PET-OMat-S (machine-learned potential) gives the CaCo<sub>2</sub>B<sub>2</sub>N (1 0 0) surface in I4/mmm (film 3.4 angstroms in thickness) a surface energy of 1.8 J/m².

r2SCAN+rVV10 predicts that the Y<sub>2</sub>ScIn<sub>3</sub>Se<sub>6</sub> (0 1 0) surface in C2/m (film 18.0 angstroms in thickness) (remark: doubtful: it includes the strain energy of another functional's geometry) has a surface energy of 0.8 J/m².

DFT (LDA) gives the (010) surface of CaRh2B2 in Fddd (6.9 Å film) (remark: doubtful: it includes the strain energy of another functional's geometry) a surface energy of 2.1 J/m².

HISS gives the (10-11) surface of IrCo in P-3m1 (6.6 Å film) (remark: doubtful: it includes the strain energy of another functional's geometry) a surface energy of 2.7 J/m².

hybrid DFT (HSE06) gives the (100) surface of TaW5Mo in Fmm2 (7.9 Å film) (remark: doubtful: it includes the strain energy of another functional's geometry) a surface energy of 4.2 J/m².

PET-OMAD-S (machine-learned potential) gives the (100) surface of SrAu2ZnSn in I-4m2 (4.4 Å film) a surface energy of 0.8 J/m².

DFT (r2SCAN) predicts that the (100) surface of HfRhNiZn in I-4m2 (6.0 Å film) has a surface energy of 2.1 J/m².

WC predicts that the (010) surface of CdZn4S2Te3 in Cm (4.2 Å film) (remark: doubtful: it includes the strain energy of another functional's geometry) has a surface energy of 0.3 J/m².

PET-OMAD-S (machine-learned potential) gives the Sc<sub>2</sub>PtPdGa<sub>4</sub> (0 1 0) surface in Amm2 (film 4.2 angstroms in thickness) a surface energy of 1.5 J/m².

hybrid DFT (HSE06) gives the L12 TiIr<sub>3</sub> (1 1 1) surface in Pm-3m (film 11.1 angstroms in thickness) (remark: doubtful: it includes the strain energy of another functional's geometry) a surface energy of 2.9 J/m².

r2SCAN+SOC gives the Pd<sub>8</sub>AuZn<sub>2</sub> (0 0 1) surface in C2/m (film 11.8 angstroms in thickness) (remark: doubtful: it includes the strain energy of another functional's geometry) a surface energy of 1.7 J/m².

DFT (r2SCAN) gives the LaGa<sub>3</sub> (0 0 1) surface in C2/m (film 20.8 angstroms in thickness) a surface energy of 1.0 J/m².

DFT (LDA) gives the Ba<sub>2</sub>Au<sub>6</sub>AgZn (0 1 0) surface in C2/m (film 10.3 angstroms in thickness) a surface energy of 1.0 J/m².

DFT (r2SCAN) gives the CdGeTeO<sub>6</sub> (11-20) surface in P312 (film 10.1 angstroms in thickness) a surface energy of 1.5 J/m².

hybrid DFT (HSE06) predicts that the Mg<sub>3</sub>WN<sub>3</sub> (0 0 1) surface in Cmcm (film 4.4 angstroms in thickness) (remark: doubtful: it includes the strain energy of another functional's geometry) has a surface energy of 1.0 J/m².

MACE-MPA-0 (machine-learned potential) gives the Sr<sub>2</sub>UCu<sub>2</sub>S<sub>5</sub> (0 1 0) surface in C2/m (film 7.8 angstroms in thickness) a surface energy of 0.6 J/m².

DFT-PBEsol predicts that the D03 Ta<sub>3</sub>W (1 1 0) surface (film 4.6 angstroms in thickness) has a surface energy of 2.8 J/m².

PET-OMat-S (machine-learned potential) predicts that the (11-20) surface of MoCrC in P3m1 (4.4 Å film) has a surface energy of 3.1 J/m².

PET-OMat-S (machine-learned potential) predicts that the Ca<sub>2</sub>Pt<sub>2</sub>Cd (0 1 0) surface in Immm (film 8.7 angstroms in thickness) has a surface energy of 0.9 J/m².

DFT (r2SCAN) gives the RbVO<sub>3</sub> (0 1 0) surface in Pbcm (film 5.7 angstroms in thickness) a surface energy of 0.3 J/m².

hybrid DFT (HSE06) predicts that the ScFeSi (1 0 0) surface in P4/nmm (film 5.8 angstroms in thickness) (remark: doubtful: it includes the strain energy of another functional's geometry) has a surface energy of 2.3 J/m².

BEEF-vdW gives the Ti<sub>4</sub>TaCo<sub>5</sub> (1 0 1) surface in P4/mmm (film 11.4 angstroms in thickness) (remark: doubtful: it includes the strain energy of another functional's geometry) a surface energy of 2.5 J/m².

DFT-PBEsol gives the LaPd<sub>2</sub>Au (0 0 1) surface in Pmma (film 6.8 angstroms in thickness) a surface energy of 1.1 J/m².

vdW-DF-cx gives the In<sub>2</sub>Ga<sub>3</sub>As<sub>2</sub>Sb<sub>3</sub> (0 1 0) surface in Imm2 (film 8.6 angstroms in thickness) (remark: doubtful: it includes the strain energy of another functional's geometry) a surface energy of 0.6 J/m².

r2SCAN+rVV10 predicts that the (001) surface of Sr2CrN3 in P-1 (12.1 Å film) has a surface energy of 1.1 J/m².

DFT-PBEsol predicts that the BaGaAl (1 0 0) surface in P4/nmm (film 6.7 angstroms in thickness) has a surface energy of 0.8 J/m².

PET-OMat-S (machine-learned potential) gives the Cs<sub>2</sub>TaI<sub>6</sub> (1 1 1) surface in Fm-3m (film 13.1 angstroms in thickness) a surface energy of 0.0 J/m².

DFT-PBEsol predicts that the Be<sub>2</sub>SeTe (1 1 0) surface in I-42d (film 7.6 angstroms in thickness) has a surface energy of 0.5 J/m².

hybrid DFT (HSE06) gives the Y<sub>2</sub>MnGa<sub>3</sub> (10-10) surface in P6<sub>3</sub>/mmc (film 14.3 angstroms in thickness) (remark: doubtful: it includes the strain energy of another functional's geometry) a surface energy of 1.1 J/m².

DFT (r2SCAN) predicts that the Co<sub>2</sub>Pd<sub>6</sub>Ni (1 0 0) surface in Fmmm (film 3.8 angstroms in thickness) has a surface energy of 1.8 J/m².

r2SCAN+SOC gives the Nb<sub>5</sub>S<sub>4</sub> (1 0 1) surface in I4/m (film 9.3 angstroms in thickness) (remark: doubtful: it includes the strain energy of another functional's geometry) a surface energy of 1.5 J/m².

HSE12 gives the (10-10) surface of Sc6RuGa2 in P-62m (6.6 Å film) (remark: doubtful: it includes the strain energy of another functional's geometry) a surface energy of 1.4 J/m².